Calculated properties

DFT (PBE) predicts that L10 FePd has a volume per atom of 14.0 Å³ per atom. DFT (PBEsol) gives W2MoGeSi5 in Cm a ΔHf of -0.42 eV per atom. HSEsol gives KSnPBr2 in P-6m2 a theoretical band gap Eg of 0.00 eV. DFT (PBE) gives Li2Cu2SnS4 in I-42m a directionally averaged hole effective mass (harmonic mean) of 0.298 m0. DFT (LDA) gives SnGeBi2Te5 in R3m (-1.5% biaxial strain in the (0001) plane, other dimensions held) an energy relative to the unstrained structure of 4.497 meV atom⁻¹ and an average in-plane stress (σxx + σyy)/2 (tensile > 0) of -1.566 GPa. DFT (PBEsol) predicts that Zn4SnSiO8 in I-4 (remark: doubtful) has a directionally averaged hole effective mass (harmonic mean) of 3.190 m0. PET-OMat-S (machine-learned potential) predicts that A15 Nb3Sb (-0.8% uniaxial strain along [001]) has an energy relative to the unstrained structure of 0.614 meV atom⁻¹ and a uniaxial stress σ (positive in tension) of -1.210 GPa. DFT (PBEsol) gives HfZrTi2Nb2N6 in P3m1 (-1.2% biaxial strain in the (0001) plane) (remark: doubtful) an energy relative to the unstrained structure of 4.873 meV atom⁻¹.